Simulation summary

| compound | symmetry | case | method | remark | result |
|---|---|---|---|---|---|
| V | Im-3m, no. 229 | [100] tensile deformation with full transverse and shear relaxation | r2SCAN | past the first instability in r2SCAN | strain energy (at 7.5% tensile strain) 34.6 meV/atom; strain energy (at 10% tensile strain) 58.4 meV/atom; strain energy (at 12.5% tensile strain) 86.7 meV/atom; strain energy (at 15% tensile strain) 118.3 meV/atom; strain energy (at 17.5% tensile strain) 151.4 meV/atom; strain energy (at 18.8% tensile strain) 167.8 meV/atom |
| Ag | Fm-3m, no. 225 | [111] tensile deformation with full transverse and shear relaxation | r2SCAN | past the first instability in r2SCAN | strain energy (at 22.5% tensile strain) 198.5 meV/atom; strain energy (at 23.8% tensile strain) 213.9 meV/atom; strain energy (at 25% tensile strain) 229.0 meV/atom |
| Mo3Si | Pm-3n, no. 223 | Cr3Si-type crystal, [110] tensile test, cell otherwise free to relax | r2SCAN | past the first instability in r2SCAN | strain energy (at 20% tensile strain) 361.6 meV/atom; strain energy (at 22.5% tensile strain) 426.1 meV/atom; strain energy (at 25% tensile strain) 490.7 meV/atom; strain energy (at 27.5% tensile strain) 554.8 meV/atom; strain energy (at 30% tensile strain) 617.8 meV/atom; strain energy (at 32.5% tensile strain) 679.3 meV/atom |
| IrSi | Pnma | MnP-type structure, axes b < a < c, in shear on (101) along [010], other stresses relaxed | r2SCAN | past the first instability in r2SCAN | strain energy (at 17.5% shear strain) 115.7 meV/atom; strain energy (at 21% shear strain) 147.1 meV/atom |